Computed values

ordered Ca2BO3Br0.5Cl0.5 in P3m1 was studied in HLE16, where its direction-averaged optical dielectric constant equals 2.731, its static refractive index n(0) averaged over directions equals 1.653 and its birefringence (ne − no) equals -0.044.